Calculated properties

formula  space group  system  functional  remark  result
NbVF6  No. 225  -  r2SCAN-L  not the ground state  density of states N(E) averaged over approximately EF ± 0.4 eV 0.741 states/eV per atom; spin polarisation of the electronic states near the Fermi level -35.00 %; max. atomic spin moment ms 2.533 Bohr magnetons
Ti2MoAl3  -  (100)-oriented film, about 8 Å thick (on the ordered crystal's own axes), with Ge for the outermost Al  LDA  -  density of states N(E) averaged over approximately EF ± 0.2 eV 0.661 states/eV per atom
YbPdZn  No. 62  -  PBEsol  -  atomic volume 18.8 Å³/atom
Y2NiF8  C2/m  -  PBEsol+U  -  total magnetic moment per atom 0.18 μB/atom